At the DFT (r2SCAN) level, cubic copper(I) iodide (F-43m) (under uniaxial tension along [110], all other stress components relaxed) (remark: on a k-mesh that may miss the band edges; past the first instability in r2SCAN) shows a calculated band gap (at 17.5% tensile strain) of 1.54 eV, a calculated band gap (at 20% tensile strain) of 1.54 eV, a calculated band gap (at 22.5% tensile strain) of 1.56 eV and a calculated band gap (at 25% tensile strain) of 1.50 eV. At the DFT (r2SCAN) level, Sc on Si's site next to interstitial O in 4H-SiC (P63mc) (4H polytype, charge +1, C1 but nearly Cs symmetry, local vibrational mode: the highest of 2, mainly a stretch of C-O) (remark: the ground state's spin is unsure) shows a harmonic wavenumber of 1211 cm-1, a harmonic wavenumber (¹⁸O in place of ¹⁶O at the defect's O) of 1183 cm-1 and a harmonic wavenumber (¹³C in place of ¹²C at a C 1.37 Å from the defect's O) of 1186 cm-1. According to r2SCAN on HSE06 geometries, a copper-for-gallium substitution in gallium phosphide (spin-1/2 center with charge -1 and roughly C1 symmetry) has a net spin on all the Cu atoms of 0.26 electrons, a net spin on all the Ga atoms of 0.09 electrons and a net spin on all the P atoms of 0.65 electrons. According to hybrid DFT (HSE06), a titanium-for-hafnium substitution neighboring a silicon-for-hafnium substitution in monoclinic hafnium oxide (energetically preferred configuration in each charge state) (remark: the supercell may bias an open shell's anisotropy; its two charges lie on unlike sites or axes; not checked against measurements) has a transition level above the valence band top at a hydrostatic volume change of -1.5% (0/-1) of 3.754 eV, a transition level above the valence band top at a hydrostatic volume change of +1.5% (0/-1) of 3.597 eV, a transition level above the valence band top at +2% biaxial strain in the (001) plane (0/-1) of 3.620 eV, a transition level above the valence band top at -1% strain under uniaxial stress along [100] (0/-1) of 3.664 eV and a transition level above the valence band top at +1% strain under uniaxial stress along [100] (0/-1) of 3.681 eV.